Q: What does DFT-LDA give for a neutral C interstitial in MnB2 (space group P6/mmm) (24-atom cell) (remark: not the ground state)?
A: The average DOS within approximately ±0.4 eV of the Fermi level is 0.486 states/eV per atom, the spin polarization near the Fermi level is -1.74 %, the total magnetic moment per cell is 11.45 Bohr magnetons and the largest atomic spin magnetic moment is 1.795 Bohr magnetons.

Q: What does MACE-MPA-0 (machine-learned potential) give for the (11-20) surface of wurtzite CdTe (space group P63mc) (11.5 Å film)?
A: The γ_surf is 0.1 J m-2.

Q: What does PBE+D3(BJ) give for rhombohedral perovskite BiAlO₃ (11-20) (slab thickness = 8.1 Å) (remark: doubtful: it includes the strain energy of another functional's geometry)?
A: The γ_surf is 1.5 J m-2.

Task: estimate the DFT-LDA result for a sheet of GeCrTe3 (space group R-3) (1 layer).
Answer: E_vac − E_CBM 4.9 eV

Q: What does GGA-PBE give for a neutral lithium interstitial in ordered Cd₀.₅Zn₀.₅S (space group R3m) (calculated in a cell of 28 atoms)?
A: The largest displacement of a host atom is 0.119 Å.

Q: What does GGA-PBE give for MgCdZn2O4 (space group P3m1)?
A: The cell parameter a is 3.359 Å and the c-axis length is 21.97 Å.

Task: estimate the PBE+D3(BJ) result for TiPtSe₄ (space group P-3m1).
Answer: elastic constant C33 58.99 GPa, elastic constant C44 27.16 GPa and ν_H 0.243

Q: What does PBE+D3(BJ) give for a neutral copper-site vacancy (site 2 of 2) in Cu₂AlGaS₄ (space group I-4) (32-atom simulation cell, with respect to the elemental phases) (remark: doubtful: it includes the strain energy of another functional's geometry)?
A: The energy of formation is 0.8 eV.